Simulation summary

Calculations on SrNb3Br9 (space group P-1) with r2SCAN meta-GGA yield an ε$_{elec}$ from r2SCAN of 4.34.